First-principles data

At the PBEsol ΔSCF on r2SCAN+rVV10 geometries level, a surface Ti atom (bonded to H and 7 Si, and to B of the adsorbate; level with the adsorbate-free surface's top heavy atom) beside intact adsorbed BH3 on bare, unpassivated (001) surface of the C54 polymorph of TiSi2 (surface coverage 0.64 nm⁻²) (remark: its lab check passed, but had no case like this; the thin slab distorts; the surface is metastable, as it has a lower form; its calibration, in a metal, may not carry over; a bond of the surface opens) shows a core-level Ti 2p3/2 binding energy (from the Fermi level, calibrated to one measured line) of 453.86 eV.